First-principles data

We ran HSE on a two-dimensional crystal of ScTl₅S₄ [C2/m] (2 layers) (remark: doubtful: the cells may differ in a second way, such as a distortion that only some of them made, so their differences needn't come from the stated change) and found that its valence band maximum below the vacuum level is 4.75 eV.
When a (100)-oriented surface of lithium stannate (Li₂SnO₃) [Cmc2₁] (15.1 Å film) is calculated with GGA-PBEsol, the valence band maximum below the vacuum level is 6.20 eV.
We ran rVV10 on the (110) surface of half-Heusler TiNiGe [F-43m] (11.9 Å film) and found that its valence band maximum below the vacuum level is 4.39 eV.
We ran MS-PBEl on a (010)-oriented surface of RbSr₂TaO₅ [Immm] (12.5 Å film) and found that its valence band maximum below the vacuum level is 4.66 eV.
When a (100)-oriented surface of CuBiSF₂ [Cmcm] (3.8 Å film) is calculated with HSEsol, the valence band maximum below the vacuum level is 6.65 eV.
We ran LDA on a (11-20)-oriented surface of CsHgBiF₆ [P312] (9.4 Å film) and found that its valence band maximum below the vacuum level is 6.49 eV.
When a (100)-oriented surface of K₂LiScCl₆ [I4/m] (13.8 Å film) is calculated with MS0, the valence band maximum below the vacuum level is 7.23 eV.
When a two-dimensional crystal of Li₂PdI₆ [P-31m] (2 layers) is calculated with HISS+SOC, the valence band maximum below the vacuum level is 6.45 eV.
When a (110)-oriented surface of magnesium cyanamide (MgCN₂) [I-42d] (9.5 Å film) is calculated with HSE (remark: doubtful: the cells may differ in a second way, such as a distortion that only some of them made, so their differences needn't come from the stated change), the valence band maximum below the vacuum level is 7.09 eV.
When a (010)-oriented surface of In₂AlSb₃ [Imm2] (6.8 Å film) is calculated with vdW-DF3-opt2, the valence band maximum below the vacuum level is 4.86 eV.
We ran PBE0@PBE on a two-dimensional crystal of WMoTeS₂Se (remark: doubtful) and found that its valence band maximum below the vacuum level is 6.47 eV.
We ran LDA on a (010)-oriented surface of InAl₃P₂As₂ [Cm] (8.0 Å film) and found that its valence band maximum below the vacuum level is 5.58 eV.
When a (100)-oriented surface of Li₂AcBS₄ [I-42m] (12.6 Å film) is calculated with MS0, the valence band maximum below the vacuum level is 6.23 eV.
We ran HSE on the (010) surface of InAl3AsSb3 [Cm] (10.8 Å film) and found that its valence band maximum below the vacuum level is 5.25 eV.
When a (11-20)-oriented surface of CsPbBiCl₆ [P312] (11.0 Å film) is calculated with HSE, the valence band maximum below the vacuum level is 7.63 eV.
When a (11-20)-oriented surface of HgZn₂S₂Se [R3m] (3.9 Å film) is calculated with LDA, the valence band maximum below the vacuum level is 6.26 eV.
We ran GGA-PBEsol on the (001) surface of CuZrF6 [C2/m] (8.3 Å film) and found that its valence band maximum below the vacuum level is 8.33 eV.
When the (010) surface of Li2O [Pnma] (9.3 Å film) is calculated with GGA-PBEsol, the valence band maximum below the vacuum level is 3.84 eV.
We ran HSE12 on a sheet of SbSe2 [C2/m] (2 layers) and found that its valence band maximum below the vacuum level is 5.59 eV.
We ran r²SCAN on a (10-11)-cut slab of silica (SiO₂) (about 14 Å thick, with Se for the outermost O) and found that its valence band maximum below the vacuum level is 6.32 eV.
When the (100) surface of In4S3Se3 [C2] (9.8 Å film) is calculated with GGA-PBEsol, the valence band maximum below the vacuum level is 5.89 eV.
When a (100)-oriented surface of trirutile nickel tantalate (9.5 Å film) is calculated with GGA-PBEsol, the valence band maximum below the vacuum level is 6.77 eV.
When the V_Te⁰ defect in a sheet of WSTe (48-atom cell) is calculated with HISS (remark: doubtful), the valence band maximum below the vacuum level is 6.31 eV.
When a (110)-oriented surface of B₂NP [Pmc2₁] (7.5 Å film) is calculated with HLE17, the valence band maximum below the vacuum level is 6.53 eV.
When the (100) surface of Cu2O [Cmcm] (5.5 Å film) is calculated with r2SCAN+D4, the valence band maximum below the vacuum level is 4.65 eV. As measured, Cu2O (Pn-3m) has an ionisation energy of 5.4 eV.
We ran HSE on the (110) surface of Sr3PbTe4 [P4/mmm] (16.4 Å film) and found that its valence band maximum below the vacuum level is 4.89 eV.
When a (010)-oriented surface of InSb₂Se [P-1] (14.0 Å film) is calculated with BLYP, the valence band maximum below the vacuum level is 4.43 eV.
We ran r2SCAN+rVV10 on the (001) surface of Pb2O3 [Pnma] (11.7 Å film) (remark: doubtful: the cells may differ in a second way, such as a distortion that only some of them made, so their differences needn't come from the stated change) and found that its valence band maximum below the vacuum level is 5.14 eV.
When a (010)-oriented surface of Ag₂TlAsS₄ [I222] (16.9 Å film) is calculated with r²SCAN (remark: doubtful: the cells may differ in a second way, such as a distortion that only some of them made, so their differences needn't come from the stated change), the valence band maximum below the vacuum level is 5.44 eV.
We ran GGA-PBEsol on a (010)-cut slab of TlCdSb (about 10 Å thick, with In for the outermost Tl) and found that its valence band maximum below the vacuum level is 4.13 eV.
When a (11-20)-oriented surface of Sr₂Au₂PAs [P-6m2] (8.8 Å film) is calculated with sX-LDA, the valence band maximum below the vacuum level is 4.01 eV.
When a (001)-oriented surface of ScAlN₂ [P4/nmm] (8.4 Å film) is calculated with HSEsol, the valence band maximum below the vacuum level is 3.65 eV.